Calculated properties

tetragonal Zr₃Si(100) on top of chalcopyrite MgGeP₂(100) by r²SCAN+rVV10 -> shortest interfacial contact distance 2.48 Å, interface dipole barrier -1.66 eV
F-43m InSb(100) on P6222 CrSi2(10-10) by r²SCAN+rVV10 -> shortest interfacial contact distance 2.64 Å
cubic LuS(100) on top of cubic GeTe(100) by r²SCAN+rVV10 -> shortest interfacial contact distance 2.90 Å, interface dipole barrier -1.57 eV
L12 Ni₃Si(100) on top of rhombohedral LiNbO₃(112̄0) by r²SCAN+rVV10 -> shortest interfacial contact distance 1.85 Å, interface dipole barrier 0.52 eV
orthorhombic W₂C(101) on top of enargite Cu₃AsS₄(010) by r²SCAN+rVV10 -> shortest interfacial contact distance 2.06 Å, interface dipole barrier -0.88 eV
P6/mmm YSi2(10-11) on P-62m CaP(10-10) by r²SCAN+rVV10 -> shortest interfacial contact distance 2.35 Å, interface dipole barrier 1.45 eV
tetragonal Co₂B(101) on top of hexagonal AlN(101̄0) by r²SCAN+rVV10 -> shortest interfacial contact distance 2.11 Å, interface dipole barrier 0.37 eV
cubic TaC(100) on top of 6H SiC(101̄0) by r²SCAN+rVV10 -> shortest interfacial contact distance 1.91 Å
cubic TiW(110) [bcc (110)] on top of tetragonal BaSrTi₂O₆(100) [perovskite (110)] by r²SCAN+rVV10 -> shortest interfacial contact distance 2.05 Å, interface dipole barrier 0.81 eV
P42/mnm RuO2(110) on R-3m Sb2Te3(0001) by r²SCAN+rVV10 -> shortest interfacial contact distance 2.18 Å, interface dipole barrier 0.77 eV
tetragonal TiAl₃(001) on top of orthorhombic Bi₂GeO₅(100) by r²SCAN+rVV10 -> shortest interfacial contact distance 1.80 Å, interface dipole barrier -1.71 eV
Im-3m Nb(110) on I4/mmm SrO2(001) by r²SCAN+rVV10 -> shortest interfacial contact distance 1.93 Å, interface dipole barrier 0.91 eV
cubic RhSi(110) on top of tetragonal BaSrTi₂O₆(100) [perovskite (110)] by r²SCAN+rVV10 -> shortest interfacial contact distance 1.64 Å, interface dipole barrier 1.28 eV
cubic Li₂Se(110) on top of trigonal GeO₂(101̄1) by r²SCAN+rVV10 -> shortest interfacial contact distance 1.76 Å
cubic Co₂MnSi(110) on top of tetragonal Si₃Ge(112) [diamond structure (110)] by r²SCAN+rVV10 -> shortest interfacial contact distance 2.22 Å, interface dipole barrier -0.01 eV
β-Mo₂N(001) on top of cubic CoO(100) by r²SCAN+rVV10 -> shortest interfacial contact distance 2.09 Å, interface dipole barrier 0.55 eV